Computed values

- Cu2Al3 [P-3m1], substitutional Zn impurity at the Al site (Zn_Al) (11-fold site), +1.6% (0001) epitaxial strain, dopant fraction 1/27: PBE a-axis length 4.209 Å, lattice constant c 4.989 Å, mean distance between the dopant and its 11 nearest neighbours 2.758 Å, atomic volume change ΔΩ/Ω0 -0.262 %
- In3P2As [I-4m2]: r2SCAN a-axis length 4.224 Å, lattice constant c 17.92 Å, crystal density 5.001 g/cm3, mean NN distance 2.577 Å, average distance from As to its 4 nearest neighbors 2.624 Å
- Cd2ZnS2Se [P3m1], substitutional As impurity at the S site (As_S) (next to 3 Cd and 1 Zn), As doping level: 25%: PBE a-axis length 4.119 Å, lattice constant c 10.42 Å, mean distance between the dopant and its 4 nearest neighbours 2.620 Å, atomic volume change ΔΩ/Ω0 1.736 %
- HfTiN2 [P-3m1]: PBE a-axis length 3.077 Å, lattice constant c 5.414 Å, crystal density 9.517 g/cm3, mean NN distance 2.216 Å, shortest interatomic distance 2.199 Å
- rocksalt ZrN, substitutional Nb impurity at the Zr site (Nb_Zr), Nb doping level: 12.5%: PBE a-axis length 4.573 Å, mean distance between the dopant and its 6 nearest neighbours 2.283 Å, atomic volume change ΔΩ/Ω0 -1.499 %
- Si7C [P-4m2], substitutional B impurity at the C site (B_C), 1 of 4 replaced: PBEsol a-axis length 3.638 Å, lattice constant c 10.53 Å, mean distance between the dopant and its 4 nearest neighbours 2.124 Å, atomic volume change ΔΩ/Ω0 0.898 %
- HfNbS4 [P-3m1], substitutional Bi impurity at the S site (Bi_S) (next to 3 Nb), Bi doping level: 25%: r2SCAN+D3(BJ) a-axis length 3.518 Å, lattice constant c 12.68 Å, mean distance between the dopant and its 3 nearest neighbours 3.019 Å, atomic volume change ΔΩ/Ω0 9.327 %
- Ge2SiC [P3m1]: PBE a-axis length 3.592 Å, lattice constant c 6.088 Å, crystal density 4.524 g/cm3, mean NN distance 2.133 Å, shortest interatomic distance 2.030 Å